Calculated properties

crystal; space group; case; functional; remark; energy relative to the parallel start [meV per Fe atom]
cubic KFeO₃; Pm3̄m, No. 221; 120° spin spiral; HSE; doubtful; 516.1